First-principles data

crystal	case	method	remark	result
solid Mo(C5H5)(CF3)(CO)3 (CF3 has SMILES F[C-](F)F)	molecular crystal, space group P1, 1 formula unit per primitive cell	rev-vdW-DF2	this method missed its lab check on differences between like compounds; melting and decomposition are ignored; this method overstates metal-organics' vapor pressures, on average over tenfold; this functional's sublimation energies depend on the pseudopotentials	log10 of the vapor pressure in Pa at 25 °C -0.1; log10 of the vapor pressure in Pa at 75 °C 2.2; log10 of the vapor pressure in Pa at 125 °C 3.9; T_sub(P_vap = 1 Torr) 347 K
solid CH3GeNO (SMILES O=C=[N][GeH3])	molecular solid, space group: Pnma, formula units per primitive cell: 4	PBE0-D4//rev-vdW-DF2	the same calculation in rev-vdW-DF2 missed its lab check on differences between like compounds; melting and decomposition are ignored	log10 of the vapor pressure in Pa at -125 °C -3.9; log10 of the vapor pressure in Pa at -75 °C 0.8; log10 of the vapor pressure in Pa at -25 °C 3.6; log10 of the vapor pressure in Pa at 25 °C 5.4; T_sub(P_vap = 1 Torr) 219 K
solid Cu(C13H25N2)(C8H18Si2) (C13H25N2 has SMILES CC(=CC(C)=NCC(C)C)[N-]CC(C)C, C8H18Si2 has SMILES C[Si](C)(C)C#C[Si](C)(C)C)	molecular crystal, space group P1̄, Z = 2 in the primitive cell	r2SCAN-D4//rev-vdW-DF2	the same calculation in rev-vdW-DF2 missed its lab check on differences between like compounds; melting and decomposition are ignored; this method overstates metal-organics' vapor pressures, on average over tenfold; a very soft mode may overstate the entropy and pressure	log10 of the vapor pressure in Pa at 25 °C -2.6; log10 of the vapor pressure in Pa at 100 °C 1.8; log10 of the vapor pressure in Pa at 150 °C 3.8; log10 of the vapor pressure in Pa at 200 °C 5.4; T_sub(P_vap = 1 Torr) 380 K
solid Ga2(NHtBu)2Cl4	molecular crystal, space group P21/c, 2 formula units per primitive cell	rev-vdW-DF2	this method missed its lab check on differences between like compounds; melting and decomposition are ignored; this method overstates metal-organics' vapor pressures, on average over tenfold; a very soft mode may overstate the entropy and pressure; this functional's sublimation energies depend on the pseudopotentials	log10 of the vapor pressure in Pa at 25 °C -4.0; log10 of the vapor pressure in Pa at 100 °C 0.2; log10 of the vapor pressure in Pa at 150 °C 2.1; log10 of the vapor pressure in Pa at 200 °C 3.7; T_sub(P_vap = 1 Torr) 423 K
solid Al2(C2H6NO)2(Et)4 (C2H6NO has SMILES NCC[O-])	molecular crystal, space group P21/c, Z = 2 in the primitive cell	r2SCAN+rVV10//rev-vdW-DF2	the same calculation in rev-vdW-DF2 missed its lab check on differences between like compounds; melting and decomposition are ignored	log10 of the vapor pressure in Pa at 25 °C -9.0; log10 of the vapor pressure in Pa at 150 °C -0.9; log10 of the vapor pressure in Pa at 200 °C 1.2; log10 of the vapor pressure in Pa at 250 °C 2.8; T_sub(P_vap = 1 Torr) 501 K
solid Zn2(C7H16NO)2(Et)2 (C7H16NO has SMILES CN(C)CCC(C)(C)[O-])	molecular crystal, space group P21/c, Z = 2 in the primitive cell	r2SCAN+rVV10//rev-vdW-DF2	the same calculation in rev-vdW-DF2 missed its lab check on differences between like compounds; melting and decomposition are ignored	log10 of the vapor pressure in Pa at 25 °C -4.6; log10 of the vapor pressure in Pa at 100 °C 0.0; log10 of the vapor pressure in Pa at 150 °C 2.1; log10 of the vapor pressure in Pa at 200 °C 3.8; T_sub(P_vap = 1 Torr) 424 K
Ga(C₅H₁₁N)Cl₃ crystal (C₅H₁₁N: SMILES C₁CCNCC₁)	molecular crystal, space group P1̄, Z = 2 in the primitive cell	r2SCAN-D4//rev-vdW-DF2	the same calculation in rev-vdW-DF2 missed its lab check on differences between like compounds; melting and decomposition are ignored; this method overstates metal-organics' vapor pressures, on average over tenfold	log10 of the vapor pressure in Pa at 25 °C -2.8; log10 of the vapor pressure in Pa at 125 °C 1.7; log10 of the vapor pressure in Pa at 175 °C 3.2; log10 of the vapor pressure in Pa at 225 °C 4.3; T_sub(P_vap = 1 Torr) 412 K
solid Re(CO)5Br	molecular crystal, space group Pnma, 4 formula units per primitive cell	r2SCAN-D4//rev-vdW-DF2	the same calculation in rev-vdW-DF2 missed its lab check on differences between like compounds; melting and decomposition are ignored; this method overstates metal-organics' vapor pressures, on average over tenfold	log10 of the vapor pressure in Pa at 0 °C -0.9; log10 of the vapor pressure in Pa at 25 °C 0.5; log10 of the vapor pressure in Pa at 50 °C 1.7; log10 of the vapor pressure in Pa at 100 °C 3.6; T_sub(P_vap = 1 Torr) 334 K
solid Sn(C5H8NS2)(Me)2Cl (C5H8NS2 has SMILES S=C([S-])N1CCCC1)	molecular crystal, space group P1̄, Z = 2 in the primitive cell	r2SCAN+rVV10//rev-vdW-DF2	the same calculation in rev-vdW-DF2 missed its lab check on differences between like compounds; melting and decomposition are ignored	log10 of the vapor pressure in Pa at 25 °C -4.4; log10 of the vapor pressure in Pa at 100 °C -0.1; log10 of the vapor pressure in Pa at 150 °C 1.9; log10 of the vapor pressure in Pa at 200 °C 3.5; T_sub(P_vap = 1 Torr) 429 K
solid Mn(C5H5)(CO)3	molecular crystal, space group P21/c, 4 formula units per primitive cell	r2SCAN-D4//rev-vdW-DF2	the same calculation in rev-vdW-DF2 missed its lab check on differences between like compounds; melting and decomposition are ignored; this method overstates metal-organics' vapor pressures, on average over tenfold; a very soft mode may overstate the entropy and pressure	log10 of the vapor pressure in Pa at 0 °C 1.0; log10 of the vapor pressure in Pa at 25 °C 2.2; log10 of the vapor pressure in Pa at 50 °C 3.2; log10 of the vapor pressure in Pa at 100 °C 4.7; T_sub(P_vap = 1 Torr) 297 K
solid Al2(C6H11O)2Cl4 (C6H11O has SMILES [O-]C1CCCCC1)	crystal of discrete molecules packed in P1̄, 1 f.u. in the primitive cell	r2SCAN+rVV10//rev-vdW-DF2	the same calculation in rev-vdW-DF2 missed its lab check on differences between like compounds; melting and decomposition are ignored	log10 of the vapor pressure in Pa at 25 °C -6.8; log10 of the vapor pressure in Pa at 150 °C 0.5; log10 of the vapor pressure in Pa at 200 °C 2.3; log10 of the vapor pressure in Pa at 250 °C 3.7; T_sub(P_vap = 1 Torr) 468 K
SiH₃I crystal	molecular crystal, space group P21/c, Z = 4 in the primitive cell	r2SCAN-D4//rev-vdW-DF2	the same calculation in rev-vdW-DF2 missed its lab check on differences between like compounds; melting and decomposition are ignored	log10 of the vapor pressure in Pa at -100 °C 2.4; log10 of the vapor pressure in Pa at -50 °C 4.8; log10 of the vapor pressure in Pa at 0 °C 6.3; log10 of the vapor pressure in Pa at 25 °C 6.8; T_sub(P_vap = 1 Torr) 169 K